Simulation summary

At the PBE level, the point defect Ga_{Ge} in GeSSe (#9) (25% Ga) shows a net spin moment of the cell of 1 μB and a largest spin moment on one atom of 0.187 μB. According to AM05, a (100) slab of ordered Zr0.5Ti0.5Si (#31) (7.5 Å film) has a work function of 3.7 eV. At the r2SCAN level, Sn2CGe (#186) shows a density of states within about 0.2 eV of the Fermi level of 0.175 states/eV per atom. According to PET-OMat-S (machine-learned potential), the point defect Mn_{P}^× in manganese monophosphide (#62) (32-atom cell, P-rich) has a formation energy of 3.8 eV. According to PBE, Ag3PdZn4 (R-3m) has a density of states within about 0.4 eV of the Fermi level of 0.266 states/eV per atom. According to LDA, a (001) slab of RuNi3 (#59) (8.6 Å film) has a density of states within about 0.2 eV of the Fermi level of 2.084 states/eV per atom. At the PBE level, a sheet of Hf3S5Se shows an electron affinity of 5.0 eV. At the PET-OMat-S (machine-learned potential) level, Ga3AlSbPAs2 (Pm) shows a volume of 24 Å³ per atom. According to PBE, a (100) slab of TiFeSb4 (#97) (13.3 Å film) has a work function of 4.6 eV. According to PBEsol, a (11-20) slab of ScCu2N2Cl (#187) (7.9 Å film) has a density of states within about 0.2 eV of the Fermi level of 0.740 states/eV per atom. At the PBEsol level, the point defect Li_{i}^× in Ga2Al2SiO8 (#12) (39-atom cell, from the pure elements) shows a formation energy of 0.5 eV. According to PBE, a neutral O vacancy (site 8 of 14) in SiO2 (Cm) (36-atom cell) has a mean outward shift of the defect site's first shell of neighbours of -0.349 Å and a largest shift of a host atom of 0.392 Å. According to PBEsol, Ag2CdNI (P4/mmm) has a volume of 19 Å³ per atom. At the PBE+D3(BJ) level, BiSb3SeSTe4 (#8) shows an energy of mixing from BiSb3Se2Te4 and BiSb3S2Te4 in the P1 structure of 3.824 meV/atom. According to EAM (force field), a (100) slab of Ni2Al5 (#12) (13.3 Å film) has a surface energy of 1.4 J/m². At the PBE level, ordered Ga0.5Al0.5Ni (#225) shows a lattice constant a of 5.811 Å.